{"compound": "bare Ir(111)", "system": "ordered monolayer of the phosphonic acid C8H19O3P (R-PO(OH)2 → RPO3H* + ½ H2, R = octyl)", "method": "rev-vdW-DF2", "remark": "this kind of calculation missed its lab check", "packing density with the lowest energy per molecule among 3.93, 4.49 and 5.24 [molecules/nm²]": 3.93}
{"compound": "tetragonal SnO", "system": "Ru replacing Sn (RuSn)", "method": "r²SCAN+rVV10 with HSE06 band edges", "remark": "a further charge may be stable; this method missed its lab check", "single stable charge state of the dopant [e]": 0.00}
{"compound": "the Σ61 (954)[-111] symmetric tilt grain boundary in bcc Ta", "method": "GGA-PBEsol", "remark": "the same calculation in r2SCAN missed its lab check; may depend on the cell's size", "σGB (grain boundary energy) [J m⁻²]": 0.824}
{"compound": "O interstitial near the amorphous Al2O3/amorphous InGa3Zn2O8 interface", "system": "host a-Al2O3, depth from interface 2: 2.9 Å, bonded neighbors: 4 Al at q = +2, 3 Al at q = -2", "method": "HISS", "remark": "one site in one model; a metastable level in HSE06; the glass itself may hold the carrier; the same calculation in HSE06 missed its lab check", "Et − Ev (+1/0), a-InGa3Zn2O8 [eV]": 0.97}
{"compound": "GaSb", "system": "Cl replacing Sb (ClSb)", "method": "HSE", "shortest Cl–Ga bond length, q = +2 [Å]": 2.50, "off-centre displacement of the Cl atom at charge +2 [Å]": 0.35, "shortest Cl–Ga bond length, q = 0 [Å]": 2.49, "off-centre displacement of the Cl atom at charge 0 [Å]": 1.03, "shortest Cl–Ga bond length, q = -1 [Å]": 2.45, "off-centre displacement of the Cl atom at charge -1 [Å]": 1.32}
{"compound": "Cl-terminated (-111) surface of monoclinic HfO2 with 9.2 Cl atoms per nm²", "system": "reaction Hf* + 4 Cl* + 2 pyridine(g) → Hf vacancy + HfCl4(py)2(g) (py = pyridine) at a top Hf atom (originally bonded to 4 O and 3 Cl), lateral cell area of 1.31 nm²", "method": "HSE06-D3(BJ)//r²SCAN+rVV10", "remark": "not checked against measurements; includes the strain of a crowded layer; may include a rearrangement of the surface", "overall energy of reaction per atom etched [eV]": -0.19}
{"compound": "amorphous InGaZnO4 surface at a coverage of 6.9 OH per nm²", "system": "C atom (bonded to 3 H and N; one of 2 alike) of intact adsorbed SiH3(NMe2), adsorbed at a surface density of 0.86 × 10¹⁴ per cm²", "method": "HSE06 ΔSCF on r²SCAN+rVV10 geometries", "remark": "its lab check passed, but had no case like this; one small patch, and a learned potential made the glass; the surface is metastable, as it has a lower form; partly dissociated, with a bond stretched by over 18%", "C 1s XPS binding energy referred to the vacuum level of the surface before adsorption and calibrated to a single measured peak [eV]": 290.56}
{"compound": "a-In–Ga–Zn–O with cation ratio In:Ga:Zn = 5:1:3", "system": "O atom (neighbours Zn at 2.01 Å (which has 4 O), In at 2.11 Å (5 O), In at 2.17 Å (7 O), In at 2.30 Å (6 O); 2.51 Å from the defect) at an O vacancy (charge +2; the missing O was bonded to 2 In and 1 Zn; nearest metals Zn at 2.0 Å, In at 2.4 Å, In at 2.5 Å, In at 3.4 Å and In at 3.5 Å), broadening = 1 eV, energy calibrated to expt. ZnO peak", "method": "LAK with a full core hole on r²SCAN geometries", "remark": "such values missed their lab check; a learned potential made the glass", "O K-edge XANES onset energy at σ = 0.25 Mb [eV]": 531.49, "O K-edge XAS centroid (528–548 eV) [eV]": 538.11, "oxygen K-edge absorption peak energy (1st of 3 peaks) [eV]": 534.0, "energy position of oxygen K-edge XANES peak 2 of 3 [eV]": 539.4, "E_peak (O K-edge absorption, peak 3 of 3) [eV]": 545.2}
{"compound": "zinc-blende Ge0.5Si0.5", "system": "P interstitial defect (P_{i})", "method": "DD-RSH-CAM", "remark": "a lower state may be missing; a charge may not be stable; this method missed its lab check", "charge-state transition level (+/0) referenced to the VBM [eV]": 0.48, "donor ionization energy (+/0) [eV]": 0.53, "acceptor ionization energy (0/-) [eV]": 0.59, "charge-state transition level (0/-) under the CBM [eV]": 0.42}
{"compound": "bond-breaking step that turns adsorbed CH3CCH2 into adsorbed CH3CCH plus hydrogen adatom on Ni/Si-terminated NiSi(111)", "method": "harmonic transition-state theory on r²SCAN+rVV10//rev-vdW-DF2", "remark": "the same calculation in rev-vdW-DF2 missed its lab check on barriers", "log10 k_fwd (s⁻¹) at 200 °C": -0.3, "log10 k_fwd (s⁻¹) at 300 °C": 2.2, "log10 k_fwd (s⁻¹) at 400 °C": 3.9, "log10 of the reverse rate constant in s⁻¹ at 300 °C, per site at unit coverages": 1.6}
{"compound": "the gas-phase reaction Zr(NiPr2)(OMe)3 → Zr(NHiPr)(OMe)3 + propene", "method": "PBE0-D3(BJ)", "size of the imaginary frequency along the reaction coordinate at the transition state [cm^-1]": 940, "C···H separation in the TS structure for the bond undergoing scission [Å]": 1.721, "N···C separation in the TS structure for the bond undergoing scission [Å]": 1.553, "d(N-H) of the forming bond in the transition state [Å]": 1.145}
{"compound": "CH3CH2CH3 adsorbed on N-terminated ε-TaN(10-11)", "method": "detailed balance with unit sticking on r²SCAN+rVV10//rev-vdW-DF2", "remark": "the same calculation in rev-vdW-DF2 missed its lab check on binding energies", "log10(kd/s⁻¹) for desorption at 200 °C": 7.8, "log10(kd/s⁻¹) for desorption at 300 °C": 9.2, "log10(kd/s⁻¹) for desorption at 400 °C": 10.1}
{"compound": "AbA-BcB-AbA-stacked MoS2/WS2/MoS2 heterotrilayer", "system": "sites labeled bottom to top, uppercase for anions and lowercase for cations, strained to the same lattice parameter", "method": "rev-vdW-DF2 with spin-orbit coupling", "remark": "not checked against measurements", "vacuum-aligned VBM at Γ (upper-side vacuum) [eV]": -5.457, "wavefunction weight on layer 1 from the bottom at the valence band edge Ev [%]": 17, "wavefunction weight on layer 2 from the bottom at the valence band edge Ev [%]": 66, "wavefunction weight on layer 3 from the bottom at the valence band edge Ev [%]": 17, "E_CBM(0.53 Γ→K) − E_vac (top side) [eV]": -4.448, "share of the CBM partial charge density in layer 1 from the bottom [%]": 37}
{"compound": "TaSi2", "space_group": "P6222", "system": "Ag on Si's site, rich limits set by the pure elements or spontaneous vacancies, ignoring other compounds", "method": "RPBE on r²SCAN geometries", "remark": "not checked against measurements", "E_sol(Ag), Ta-rich, μ_Ag = E_bulk(Ag) [eV]": 1.20, "E_sol(Ag), Si-rich, μ_Ag = E_bulk(Ag) [eV]": 1.87}
{"compound": "gaseous In(OiPr)2", "system": "name: diisopropoxoindium", "method": "B2GP-PLYP-D3(BJ)//ωB97X-D3(BJ)", "remark": "not checked against measurements; the ion is at best metastable", "ionization energy (adiabatic) [eV]": 6.86}
{"compound": "the reaction chain-C6* → CCCC* + C2* on Si-terminated CoSi2(111)", "system": "chain-C6: a chain of bare carbon atoms", "method": "RPBE//rev-vdW-DF2", "remark": "the surface itself rearranges", "activation barrier relative to the adsorbed reactant [eV]": 1.01}
{"compound": "[Ta(H2NSO3)(OH)4(H2O)] in water", "system": "distorted octahedral, singlet, ligand bound by 1 sulfuryl O; ligand, in any protonation state: sulfamate", "method": "B3LYP-D4/C-PCM with no outer waters", "bond length from Ta to the ligand's sulfuryl O [Å]": 2.228, "shortest Ta–O(hydroxo) bond distance [Å]": 1.904, "Ta–OH bond length (max) [Å]": 1.931, "length of the Ta–O(aqua) bond [Å]": 2.249}
{"compound": "gaseous MgH(OEt)", "system": "name: ethoxohydridomagnesium", "method": "r²SCAN-D4//ωB97X-D3(BJ)", "remark": "not checked against measurements", "vertical ionization energy [eV]": 9.06, "ionization energy (adiabatic) [eV]": 8.73, "adiabatic electron affinity (AEA) [eV]": 0.39, "vertical photodetachment energy of the anion [eV]": 0.93}
{"compound": "gaseous Ga(SiH3)2", "system": "name: bis(silyl)gallium", "method": "ωB97M-V//ωB97X-D3(BJ)", "gallium 4p content of the orbital containing the added electron in the relaxed negative ion [%]": 37, "gallium 4s content of the orbital containing the added electron in the relaxed negative ion [%]": 28, "silicon 3p content of the orbital containing the added electron in the relaxed negative ion [%]": 17, "hydrogen 1s content of the orbital containing the added electron in the relaxed negative ion [%]": 10, "contribution from outside the free atoms' occupied shells to the extra electron's orbital in the optimised anion [%]": 5, "root-mean-square orbital radius r_rms of the excess electron (relaxed anion) [Å]": 2.2}
{"compound": "amorphous In-Ga-Zn oxide (In:Ga:Zn = 1:2:1)", "system": "O atom (bonded to 1 In, 1 Ga and 2 Zn; 2.77 Å from the defect) at interstitial H (charge -1; as H on metal; nearest metals Ga at 1.7 Å, Zn at 1.7 Å, Ga at 2.5 Å, Zn at 2.7 Å and Ga at 3.0 Å)", "method": "LAK on r²SCAN geometries", "remark": "such values missed their lab check; a learned potential made the glass; usually not the lowest form at this charge; includes a lasting rearrangement of the glass", "oxygen-17 quadrupolar coupling C_Q [MHz]": -2.31}
{"compound": "gas-phase reaction IrCp(C4H6) → IrCp + butadiene", "system": "C4H6: butadiene", "method": "a collision-limit estimate on PBE0-D3(BJ)", "remark": "not checked against measurements", "upper-bound log10 k(p→∞) at 200 °C, with k in s⁻¹": -30.2, "upper-bound log10 k(p→∞) at 300 °C, with k in s⁻¹": -21.3, "upper-bound log10 k(p→∞) at 400 °C, with k in s⁻¹": -15.1}
{"compound": "O-covered Mo(110) (0.50 ML, threefold sites, 2×1)", "system": "surface Mo atom (bonded to H, O and 10 Mo; 1.2 Å below the adsorbate-free surface's top heavy atom) beside reacted H2S (split into SH (on Mo) and H (on Mo)), adsorbed at a surface density of 0.89 × 10¹⁴ per cm²", "method": "r²SCAN on r²SCAN+rVV10 geometries", "remark": "other products may be lower", "ground-state q_Bader(Mo) [e]": 0.47, "Bader atomic charge q(Mo) in the core-hole final state, hole charge counted [e]": 0.02}
{"compound": "diamond cubic Si", "space_group": "Fd-3m", "system": "Ga on Si's site next to In on Si's site, in its lowest form at each charge", "method": "HSE", "charge-state -1 relaxation volume, Fermi level pinned to the valence band edge [Å^3]": 15.0, "relaxation volume ΔV_rel of the -1 charge state, Fermi energy at the conduction band edge [Å^3]": 17.8, "rate of change of the formation energy with equibiaxial tensile strain in (001), charge -1, Fermi level at the top of the valence band [meV/%]": -115, "strain derivative of the defect formation energy for uniaxial stress along [110] (tensile strain positive), charge state -1, EF at the VBM, minimum over defect orientations [meV/%]": -81, "formation energy change per unit tensile strain under [110] uniaxial stress, highest value over orientations, q = -1, EF at the valence band maximum [meV/%]": -26}
{"compound": "gaseous MgBr2", "system": "name: magnesium dibromide", "method": "ωB97X-D3(BJ)", "ω_1 (harmonic, 4 modes in ascending order) [cm^-1]": 94, "ω_2 (harmonic, 4 modes in ascending order) [cm^-1]": 97, "ω_3 (harmonic, 4 modes in ascending order) [cm^-1]": 204, "ω_4 (harmonic, 4 modes in ascending order) [cm^-1]": 544}
{"compound": "ScAl7N8", "space_group": "Cm", "system": "Zr on Al's site, an ordered alloy, on the 2a site with 4 N neighbours at a mean 1.91 Å", "method": "HSE", "remark": "this method missed its lab check", "most positive stable charge [e]": 1, "lowest stable charge state [e]": -1}
{"compound": "the gas-phase reaction Ni(CO)3(SMe2) → Ni(CO)2(SMe2) + CO", "method": "CCSD(T)//PBE0-D3(BJ)", "bond dissociation enthalpy at 298 K [kJ mol⁻¹]": 119.4}
{"compound": "one NH3 molecule on free-standing graphene with a six-atom hole (one ring)", "method": "RPBE-D3(0) on r²SCAN+rVV10 geometries", "remark": "r2SCAN+rVV10 missed its lab check on the few such cases measured; the molecule can also react with the sheet", "Ead at the equilibrium physisorption distance (negative means bound) [eV]": -0.185}
{"compound": "Ti(CH3)(NH2)Cl3* + H* → Ti(NH2)Cl3* + CH4* step on the (100) surface of TiN with mixed N/Ti termination", "method": "optB88-vdW//rev-vdW-DF2", "remark": "this method puts whole depositions too far uphill", "ΔrE for separately adsorbed species [eV]": -1.42}
{"compound": "amorphous MoO3 surface bearing 4.1 OH groups per square nanometer, a model of the native oxide on Mo metal", "system": "MoO2Cl2 adsorbed on a full inhibitor layer of 3-hexyne (bound by hexyne + H* → C6H11*; 2.7 per nm²), lateral cell area: 1.46 nm²", "method": "transition-state theory on optB88-vdW//r²SCAN+rVV10", "remark": "not checked against measurements; one patch of a glass that a learned potential made; with estimated vibrations", "Arrhenius Ea for molecular desorption at 400 °C [eV]": 0.72, "log10[k_des,mol (s⁻¹)] at 250 °C": 11.1, "log10[k_des,mol (s⁻¹)] at 400 °C": 12.7}
{"compound": "dissociation of adsorbed SiBr2I into SiBr2* and I* on Si-terminated NbSi2(10-12)", "method": "rev-vdW-DF2", "remark": "not checked against measurements", "ΔrE for separately adsorbed species [eV]": -0.43}
{"compound": "dissociation of MoO2Br2* into MoO2Br* and Br* on Si-terminated hexagonal MoSi2(10-11)", "method": "harmonic transition-state theory on optB88-vdW//rev-vdW-DF2", "remark": "the same calculation in rev-vdW-DF2 missed its lab check on barriers; the surface itself rearranges", "log10 of the reverse rate constant in s⁻¹ at 300 °C, per site at unit coverages": 7.3}
{"compound": "gaseous [RhCl(PF3)2]2", "method": "ωB97M-V//PBE0-D3(BJ)", "ground-state spin multiplicity, M = 2S + 1": 1}